Computed values

| compound | space group | system | method | remark | isotropic hyperfine coupling A_iso of the ⁷³Ge nucleus [MHz] | uniaxial part (A∥ − A_iso)/2 of the Ge-73 hyperfine tensor [MHz] |
|---|---|---|---|---|---|---|
| zincblende SiGe | F-43m | Fe dopant on a Si site, an ordered alloy, charge 0, spin 2, about C3v symmetry, nucleus: Ge with 4 Si at 2.39 to 2.40 Å, 6.06 Å from the atom with the most spin, mean of 6 alike | PBEsol on HSE06 geometries | not a gapped ground state in this method; the isotropic part lacks core polarization | -1.54 | -0.30 |
| α-quartz SiO2 | P3221 | Ge on Si's site next to Sn on Si's site, charge -1, spin 1/2, about C1 symmetry, nucleus: Ge with 4 O at 1.71 to 1.75 Å, part of the defect, 3.0 Å from the atom with the most spin | hybrid DFT (HSE06) | a lower, rearranged state exists; the isotropic part lacks core polarization | 2.91 | 0.27 |